First-principles data

At the HSE06 hybrid DFT level, HgC4N2H4Br2 [C2/m, monoclinic] (remark: doubtful: this method may have relaxed the cell to another structure than the given one) shows a calculated band gap of 4.05 eV.
At the PBEsol+SOC level, MnCuGa(11-20) [P-6m2, hexagonal] (6.1 Å thick film) shows a surface energy of 1.70 J/m2.
At the optB86b-vdW level, a neutral Pd-on-Pt antisite in MgZrPtPd [F-43m] (32-atom cell) shows a density of states within about 0.4 eV of the Fermi level of 0.619 states/eV per atom.
At the PBEsol+U level, the point defect As_S (site 7 of 7) in MgZn6S7 [R3m, rhombohedral] (1-in-21 replacement) shows a net spin moment of the cell of 1 μB and a largest spin moment on one atom of 0.308 μB.
According to HSE06 hybrid DFT, YVGe [P4/nmm, tetragonal] has a density of states within about 0.2 eV of the Fermi level of 0.357 states/eV per atom, a spin polarisation near the Fermi level of 54.54 % and a largest spin moment on one atom of 0.254 μB.
According to HISS, CsK2At3 [P-3m1, trigonal] has a calculated smallest direct gap of 4.183 eV.
At the r2SCAN meta-GGA level, V3C2 [Cmcm, orthorhombic] shows a lattice constant a of 2.920 Å, a lattice constant b of 9.379 Å, a lattice constant c of 7.082 Å, a density of 6.056 g/cm³, a mean distance to the nearest neighbour of 1.997 Å and a shortest distance between two atoms of 1.959 Å.
According to r²SCAN+rVV10, FePt4Ni4 [I4/mmm] has a density of states within about 0.2 eV of the Fermi level of 0.608 states/eV per atom, a spin polarisation near the Fermi level of -50.36 % and a largest spin moment on one atom of 3.350 μB.